## low-density a-InGaZnO₄ model with ρ = 5.24 g·cm⁻³, Zn atom (bonded to 4 O; 3.71 Å from the defect) at an O vacancy (charge 0; the missing O was bonded to 2 Ga and 1 Zn; nearest metals Ga at 1.5 Å, Ga at 1.6 Å, Zn at 1.9 Å, Zn at 3.1 Å and Ga at 3.7 Å)
LAK on r²SCAN geometries results
remark: such values missed their lab check; a learned potential made the glass
C_Q (e²qQ/h) of ⁶⁷Zn: 26.7 MHz